DFT results

r2SCAN gives an O vacancy near the interface of SiO2 on the polar faces of 4H-SiC (d = 0.7 Å into a-SiO2 from interface 2, 4H-SiC(000-1) C face / a-SiO2) (remark: one site in one model; one charge is only metastable; the same calculation in HSE06 missed its lab check) a thermodynamic transition level ε(+1/0) relative to the 4H-SiC valence band maximum of -0.93 eV and a thermodynamic transition level ε(0/-1) relative to the 4H-SiC valence band maximum of 3.38 eV.